Simulation summary

amorphous InGaZnO4 with 6.9 OH per nm², N atom (bonded to 2 C and In; accepting an H bond from O) of intact adsorbed In(NMe2)3, coverage 0.86 per nm² by HSE06 ΔSCF on r2SCAN+rVV10 geometries (remark: its lab check passed, but had no case like this; one small patch, and a learned potential made the glass; the surface is metastable, as it has a lower form) → N 1s core ionization energy (relative to the vacuum level of the surface with no adsorbate, calibrated using one experimental peak) 403.61 eV
fluorinated m-HfO2(001) with 7.6 bridging F/nm², N atom (bonded to 2 H and C, and to Hf of the surface; donating an H bond to O) of intact adsorbed aniline, coverage 0.95 per nm² by HSE06 ΔSCF on r2SCAN+rVV10 geometries (remark: its lab check passed, but had no case like this; one of several forms of this termination; the surface is metastable, as it has a lower form) → N 1s core ionization energy (relative to the vacuum level of the surface with no adsorbate, calibrated using one experimental peak) 405.97 eV
Si(110), with one H on each top Si atom, N atom (in F2HN, which has no bond to the surface; bonded to H and 2 F; donating an H bond to F) of reacted NF3 (split into F2HN (with H from the slab, with no bond to the surface) and F (on Si)), coverage 0.80 per nm² by r2SCAN ΔSCF on r2SCAN+rVV10 geometries (remark: other products may be lower; less sure, as electrons probably drifted into a level that the hole pulls down; a charge-transfer final state, so the main line may lie higher) → N 1s core ionization energy (relative to the vacuum level of the surface with no adsorbate, calibrated using one experimental peak) 408.14 eV
AlN(0001) with its top Al layer fully capped by OH and H2O in a 3:1 ratio, N atom (in C8H26HfN4; bonded to H, 2 C and Hf; donating an H bond to O; one of 2 alike) of reacted Hf(NMe2)4 (turned into C8H26HfN4 (with H2 from the slab, on O)), coverage 1.00 per nm² by HSE06 ΔSCF on r2SCAN+rVV10 geometries (remark: its lab check passed, but had no case like this; the slab has an unscreened polarization field; the surface is metastable, as it has a lower form; the slab's own field lowers the top's lines by roughly 0.55 eV against the substrate's; other products may be lower) → N 1s core ionization energy (relative to the vacuum level of the surface with no adsorbate, calibrated using one experimental peak) 405.33 eV, ΔBE(N 1s) vs. the substrate peak 3.44 eV
bare (100)-oriented germanium surface with asymmetric dimers in a primitive (2×2) pattern, N atom (bonded to 2 H and N, and to Ge of the surface) of intact adsorbed N2H4, coverage 0.78 per nm² by r2SCAN ΔSCF on r2SCAN+rVV10 geometries → N 1s core ionization energy (relative to the vacuum level of the surface with no adsorbate, calibrated using one experimental peak) 406.48 eV
adsorbate-free Ir(111), N atom (bonded to H and 2 C, and to Ir of the surface) of intact adsorbed HNEt2, coverage 0.98 per nm² by PBEsol ΔSCF on r2SCAN+rVV10 geometries (remark: its lab check passed, but had no case like this) → BE(N 1s) relative to the Fermi edge with single-line experimental calibration 399.70 eV
GaN(10-10), with one NH2 on each top Ga and one H on each top N, surface N atom (bonded to 3 Ga, and to Ga of the adsorbate; 1.7 Å below the adsorbate-free surface's top heavy atom) beside the adsorbed product of the step N-H* + GaMe3 → N-GaMe2* + CH4, coverage 1.01 per nm² by r2SCAN ΔSCF on r2SCAN+rVV10 geometries (remark: its lab check passed, but had no case like this; the product may have lower forms) → N 1s core ionization energy (relative to the vacuum level of the surface with no adsorbate, calibrated using one experimental peak) 401.09 eV, ΔBE(N 1s) vs. the substrate peak 0.02 eV, initial-state term of ΔE_B(N 1s) relative to the substrate line -0.03 eV, relaxation contribution to the N 1s chemical shift with respect to the substrate peak 0.05 eV
SiO2 (amorphous, 4.1 surface OH per nm²), N atom (in C2H8NSi; bonded to H, C and Si; accepting an H bond from O) of the adsorbed product of the step O-SiH2(NEt2)* → O-SiH2(NHEt)* + CH2=CH2 (earlier: SiH2(NEt2)2 binds at O-H and loses NEt2 as HNEt2), coverage 0.69 per nm² by PBEsol ΔSCF on r2SCAN+rVV10 geometries (remark: its lab check passed, but had no case like this; one small patch, and a learned potential made the glass; the surface is metastable, as it has a lower form; the product may have lower forms) → N 1s core ionization energy (relative to the vacuum level of the surface with no adsorbate, calibrated using one experimental peak) 404.55 eV